Computed values

Calculations on hexafluorobutadiene adsorbed on α-cristobalite SiO2(101) with 2.4 OSiMe3 and 2.4 OH per nm² (coverage 0.61 per nm², reacted: C5H3F6 (with CH3 from the surface, on Si)) with ωB97M-V//r2SCAN+rVV10 (remark: not checked against measurements; one of several forms of this termination; other products may be lower) yield a reactive adsorption energy from the gas (negative if exothermic) of -1.62 eV.

Calculations on NiCp2 adsorbed on Si(100)-(2×1), with one OH and one H on each dimer, and every OH on the same side of the row (coverage 0.85 per nm², reacted: 2 of its C on 1 Si, inserted into a surface bond, and in the adsorbate 2 Ni-C bonds opened, and in the surface 1 Si-Si bond opened) with r2SCAN+rVV10 (remark: not checked against measurements; other products may be lower) yield a reactive adsorption energy from the gas (negative if exothermic) of -0.93 eV.